When SnHfO4 (space group Cmmm) is calculated with GGA-PBE, the lowest optical phonon at the zone centre (negative if imaginary) is 118.9 cm⁻¹.
We ran r²SCAN on LiCdH2 (space group P4/mmm) and found that its volume is 11.8 Å³ per atom.
When Zn2SnGeO6 (space group R3) (+1.5% biaxial strain in the (0001) plane) is calculated with SevenNet-l3i5 (machine-learned potential), the volume is 11.0 Å³ per atom.
When MgCd (space group Fd-3m) (fixed LiCd cell) is calculated with GGA-PBEsol, the lowest optical phonon at the zone centre (negative if imaginary) is 128.6 cm⁻¹.